compound	space group	case	theory	remark	lattice relaxation energy in charge state +3, starting from the relaxed structure of charge state +2 [eV]	S (q = +3, from the q = +2 geometry)	ħω_eff, charge state q = +3, along the +3/+2 configuration coordinate [meV]	lattice relaxation energy in charge state +2, starting from the relaxed structure of charge state +3 [eV]	S (q = +2, from the q = +3 geometry)	ħω_eff, charge state q = +2, along the +3/+2 configuration coordinate [meV]
4H-SiC	P63mc	F on C's site next to a vacancy of C, on the quasi-cubic site of C and the quasi-cubic site of C, net spin 0 μB at charge +3 and 1 μB at charge +2, in a metastable form at charge +3	DD-r2SCAN	such values missed their lab check	0.55	12	41	0.59	12	44